| compound | case | method | remark | Zn 2p ⟨ΔEb⟩ over the 5 sites with bonds to 5 O (zero at the mean Zn binding energy of the film without defects) [eV] |
|---|---|---|---|---|
| InGaZnO4 (amorphous) | random atom, no defects introduced | HSE06 ΔSCF on r2SCAN geometries | not checked against measurements; a learned potential made the glass | -0.08 |